{"formula": "ordered Ga₀.₅Al₀.₅N", "sg": "#122", "xc": "DFT-r2SCAN", "density [g/cm³]": 4.75, "energy above competing phases [meV/atom]": 14, "cohesive energy [eV/atom]": 5.13}
{"formula": "Sc₄IrGa₁₂", "sg": "#229", "case": "face: (1 0 0)", "xc": "DFT-r2SCAN", "mean surface energy of the equilibrium shape [J/m²]": 1.20, "flatness of the equilibrium shape": 1, "elongation of the equilibrium shape": 1, "sphericity of the equilibrium shape": 0.97, "formation energy of a 5 nm particle [eV per atom]": -0.407, "share of the equilibrium shape on {100} [%]": 11}
{"formula": "Ba₃Ho₂O₅Cl₂ (001)", "sg": "#139", "xc": "DFT-r2SCAN", "remark": "4f levels left out", "ionization energy [eV]": 5.78}
{"formula": "Zr₁₆Si₄C₅N₁₅ (101̄1)", "sg": "#156", "xc": "DFT-r2SCAN", "surface energy [J/m²]": 2.33}
{"formula": "ThSb₃N", "sg": "#11", "xc": "r2SCAN+rVV10", "elongation of the equilibrium shape": 1.04, "flatness of the equilibrium shape": 1.47, "share of the equilibrium shape on its main form of face [%]": 33, "mean surface energy of the equilibrium shape [J/m²]": 0.63, "formation energy of a 5 nm particle [eV per atom]": -0.727, "sphericity of the equilibrium shape": 0.87}
{"formula": "thiospinel FeRh₂S₄", "xc": "r2SCAN+rVV10", "shear modulus [GPa]": 45, "Young's modulus [GPa]": 118}
{"formula": "Sc₂TeS₂", "sg": "#71", "xc": "DFT-r2SCAN", "magnetic moment [μB per atom]": 0.00}
{"formula": "Y₄Hf₅N₁₀", "sg": "#12", "xc": "DFT-r2SCAN", "bulk modulus [GPa]": 202}
{"formula": "Mg₂ZnBeTe₄", "sg": "#31", "case": "carriers: holes", "xc": "DFT-HSE06", "hole mass in HSE06, in the lightest direction [mₑ]": 0.34, "hole mass in HSE06, in the heaviest direction [mₑ]": 1.16, "assured density-of-states mass of the holes in HSE06 [mₑ]": 0.59, "complexity factor of the holes in HSE06": 0.9, "assured complexity factor of the holes in HSE06": 0.9, "least vertical distance from the holes' band to the next, near its edge, in HSE06 [eV]": 0.05}
{"formula": "FeNiIn", "sg": "#216", "case": "elements: metals", "xc": "DFT-r2SCAN", "energy of the cheapest swap of two unlike atoms [eV]": 0.36}
{"formula": "AlVSi7O18", "sg": "P1", "xc": "r2SCAN+rVV10", "density [g/cm³]": 2.72, "energy above competing phases [meV/atom]": 24, "cohesive energy [eV/atom]": 6.46}
{"formula": "ScTiN₂", "sg": "#227", "xc": "DFT-r2SCAN", "density [g/cm³]": 4.87, "energy above competing phases [meV/atom]": -2, "cohesive energy [eV/atom]": 6.63, "states at Fermi level [per eV per atom]": 0.30}
{"formula": "Mg2PtSi", "sg": "P63/mmc", "xc": "DFT-r2SCAN", "shear modulus [GPa]": 69, "Young's modulus [GPa]": 170}
{"formula": "Zn₂Al₂Se₅", "sg": "#5", "xc": "DFT-r2SCAN", "volume [Å³ per atom]": 23.8}
{"formula": "K₂MgSnO₄", "sg": "#13", "xc": "DFT-HSE06", "calculated least direct gap [eV]": 4.65, "density [g/cm³]": 4.42, "energy above competing phases [meV/atom]": 25}
{"formula": "Cs₂CaSnI₆", "sg": "#14", "xc": "r2SCAN+rVV10", "volume [Å³ per atom]": 45.1}
{"formula": "Cu₆PtTe₆", "sg": "#162", "xc": "r2SCAN+rVV10", "shear modulus [GPa]": 19, "Young's modulus [GPa]": 50}
{"formula": "ordered In₀.₅Al₀.₅Sb", "sg": "#122", "xc": "DFT-HSE06", "calculated least direct gap [eV]": 1.34, "calculated band gap with spin-orbit coupling [eV]": 1.10}
{"formula": "stannite Cu₂ZnSiTe₄ (101)", "xc": "DFT-r2SCAN", "surface energy [J/m²]": 0.42}
{"formula": "MgZnP4", "sg": "P41", "xc": "LAK", "magnetic moment [μB per atom]": 0.00}
{"formula": "Cs₅AsS₄", "sg": "#36", "xc": "HSE06+D3", "calculated band gap [eV]": 2.71}
{"formula": "RbGeCl3", "sg": "P21/m", "xc": "r2SCAN+rVV10", "formation energy [eV per atom]": -1.56}
{"formula": "Sc2HfC2", "sg": "P-3m1", "xc": "DFT-r2SCAN", "volume [Å³ per atom]": 15.7}
{"formula": "HfV₂MoO₁₀", "sg": "#31", "xc": "DFT-HSE06", "calculated least direct gap [eV]": 3.44}
{"formula": "Ta₂₀C₁₉", "sg": "#12", "xc": "DFT-r2SCAN", "magnetic moment [μB per atom]": 0.00}
{"formula": "TiW2Au", "sg": "P42/mmc", "xc": "DFT-r2SCAN", "volume [Å³ per atom]": 16.1}
{"formula": "BeAl₂SiAs₄", "sg": "#7", "xc": "DFT-r2SCAN", "density [g/cm³]": 3.89, "energy above competing phases [meV/atom]": 24, "cohesive energy [eV/atom]": 3.82}
{"formula": "Ca₄Zn₂As₂Te₃", "sg": "#164", "xc": "r2SCAN+rVV10", "volume [Å³ per atom]": 26.5}
{"formula": "Hf₂CI₂ (101̄)", "sg": "#11", "xc": "r2SCAN+rVV10", "work function [eV]": 3.99}
{"formula": "RaB2O4", "sg": "R3c", "case": "(11-20) surface", "xc": "r2SCAN+rVV10", "surface energy [J/m²]": 0.85}
{"formula": "La₁₁Se", "sg": "#129", "xc": "r2SCAN+rVV10", "density [g/cm³]": 5.90, "cohesive energy [eV/atom]": 4.44, "states at Fermi level [per eV per atom]": 0.856}
{"formula": "Li₂MgBr₄", "sg": "#69", "xc": "G0W0@r2SCAN", "calculated excess of the least direct gap over the band gap by G0W0, before the exciton [eV]": 0.09}